Crystal & System & Functional & Remark & Result \\
\hline
B diffusion into the Si-terminated PtSi(011) surface & axes b < a < c, 1.3 B atoms/nm², from its most stable site up to 2.37 Å deep to that 2.37 to 4.73 Å deep & rev-vdW-DF2 + harmonic transition-state theory & not checked against measurements; a host atom moved far off its site & lg(k/s⁻¹) at 200 °C -0.8; lg(k/s⁻¹) at 300 °C 1.6; lg(k/s⁻¹) at 400 °C 3.3 \\
amorphous SiO₂ structure of typical density obtained via bond-switching moves & reaction Si-O + H2 → Si-H + H-O of one molecule with one Si-O bond, local geometry of one site selected for a low transition state: Si–O 1.62 Å, Si–O–Si 122°, 4 O nearest neighbours at the attacked Si, 2 Si at the leaving O & transition-state theory on r2SCAN+rVV10 & not checked against measurements; the glass is a bond-switching model; may be several orders of magnitude too high; the attacked bond doesn't fully break; no tunnelling or back reaction & lg k at 25 °C (rate constant k in s⁻¹, reactant molecule already beside the bond) -22.0; log10 of the reaction rate per bond in s⁻¹ at 25 °C, in equilibrium with the gas at 1 bar -25.6 \\
outward F diffusion at Mo(100) & 8 F* per cell, areal density 10.1 nm⁻², weakest-binding F emerging from its minimum-energy site ≤ 2.15 Å deep to its minimum-energy surface site, other F* staying adsorbed & r2SCAN+rVV10 + harmonic transition-state theory on rescaled rev-vdW-DF2 geometries and vibrations & not checked against measurements; a lower route may have been missed; the saddle leads to a state with another adatom moved; almost no barrier, so only a formal rate & lg(k/s⁻¹) at 200 °C 12.8; lg(k/s⁻¹) at 300 °C 12.8; lg(k/s⁻¹) at 400 °C 12.9 \\
outward N diffusion at Ru(10-10) & 4.3 nitrogen adatoms per square nanometer (3 per cell), all left on the surface but the most weakly bound, which reaches its best buried site no deeper than 2.15 Å from its best site 2.15 to 4.3 Å down & r2SCAN+rVV10 + harmonic transition-state theory on rescaled rev-vdW-DF2 geometries and vibrations & not checked against measurements & lg(k/s⁻¹) at 200 °C -1.8; lg(k/s⁻¹) at 300 °C 0.8; lg(k/s⁻¹) at 400 °C 2.6 \\
outward B diffusion at W(110) & 1.8 B/nm², most stable site at 2.15–4.3 Å depth → most stable site at depth ≤ 2.15 Å & r2SCAN+rVV10 + harmonic transition-state theory on rescaled rev-vdW-DF2 geometries and vibrations & not checked against measurements & lg(k/s⁻¹) at 200 °C -5.9; lg(k/s⁻¹) at 300 °C -2.6; lg(k/s⁻¹) at 400 °C -0.2 \\
amorphous SrTiO3 & reaction Sr-O + NH3 → Sr-NH2 + H-O of one molecule with one Sr-O bond, at one 2.5 Å bond picked as typical, with the attacked Sr bonded to 8 O, and the leaving O to 1 Ti and 3 Sr at angles of 94°, 106° and 114° to the bond & transition-state theory on r2SCAN+rVV10 & not checked against measurements; a learned potential made the glass; other bonds change too; may be several orders of magnitude too high; the search is unsure in glasses with a metal; no tunnelling or back reaction & lg k at 25 °C (rate constant k in s⁻¹, reactant molecule already beside the bond) 1.3; log10 of the reaction rate per bond in s⁻¹ at 25 °C, in equilibrium with the gas at 1 bar -21.0 \\
nitrogen ingress at the stepped (211) face of iridium & initial state: most stable surface site, final state: most stable subsurface site down to 2.15 Å, moving atom: the most weakly adsorbed of 7 N per cell (9.6 nm⁻²), others remain adsorbed & rev-vdW-DF2 + harmonic transition-state theory & not checked against measurements; metastable, as a structure with two adatoms bonded lies lower & lg(k/s⁻¹) at 200 °C -3.7; lg(k/s⁻¹) at 300 °C -0.8; lg(k/s⁻¹) at 400 °C 1.3 \\
inward diffusion of C at the Ti(0001) surface & 1.9 C atoms/nm², from its most stable site on the surface to that up to 2.15 Å deep & r2SCAN+rVV10 + harmonic transition-state theory on rescaled rev-vdW-DF2 geometries and vibrations & the same calculation in rev-vdW-DF2 missed its lab check; magnetic, but relaxed without spin & lg(k/s⁻¹) at 200 °C 11.1; lg(k/s⁻¹) at 300 °C 11.4; lg(k/s⁻¹) at 400 °C 11.7 \\
non-crystalline Nb₂O₅ & reaction Nb-O + CH3OH → Nb-OCH3 + H-O of one molecule with one Nb-O bond, one bond chosen for a low-lying TS, d(Nb–O) = 3.39 Å, ∠Nb–O–Nb = 113° and 134° from this bond, 5 O on the attacked Nb, 2 Nb on the leaving O & transition-state theory on r2SCAN+rVV10 & not checked against measurements; a learned potential made the glass; other bonds change too; the search is unsure in glasses with a metal; rough, as the saddle's unstable mode wasn't resolved; the attacked bond doesn't fully break; no tunnelling or back reaction & lg k at 400 °C (rate constant k in s⁻¹, reactant molecule already beside the bond) 11.3; lg k at 900 °C (rate constant k in s⁻¹, reactant molecule already beside the bond) 12.1 \\
amorphous Hf2Si2O5N2 & reaction Si-O + NH3 → Si-NH2 + H-O of one molecule with one Si-O bond, at one 1.59 Å bond picked as typical, with the attacked Si bonded to 4 O, and the leaving O to 1 Si and 1 Hf at an angle of 129° to the bond & transition-state theory on r2SCAN+rVV10 & not checked against measurements; a learned potential made the glass; other bonds change too; may be several orders of magnitude too high; the search is unsure in glasses with a metal; the highest of 2 saddles; includes the molecule's move from another atom, where it may react more easily; a higher saddle may lie on the way; no tunnelling or back reaction & lg k at 25 °C (rate constant k in s⁻¹, reactant molecule already beside the bond) -12.6 \\
N diffusion into the Al-terminated RuAl(100) surface & initial state: most stable surface site, final state: most stable subsurface site down to 2.15 Å, moving atom: the most weakly adsorbed of 4 N per cell (5.6 nm⁻²), others remain adsorbed & RPBE + harmonic transition-state theory on rescaled rev-vdW-DF2 geometries and vibrations & not checked against measurements; the saddle leads to a state with another adatom moved & lg(k/s⁻¹) at 200 °C -4.3; lg(k/s⁻¹) at 300 °C -1.3; lg(k/s⁻¹) at 400 °C 0.8 \\
inward diffusion of F at the Si-terminated tetragonal WSi2(112) surface & the most weakly bound atom of an adsorbed layer of 4.8 F atoms/nm² (4 per cell), with the others left on the surface, from its most stable site up to 2.15 Å deep to that 2.15 to 4.3 Å deep & RPBE + harmonic transition-state theory on rescaled rev-vdW-DF2 geometries and vibrations & not checked against measurements; a host atom moved far off its site & lg(k/s⁻¹) at 200 °C -17.9; lg(k/s⁻¹) at 300 °C -12.5; lg(k/s⁻¹) at 400 °C -8.7 \\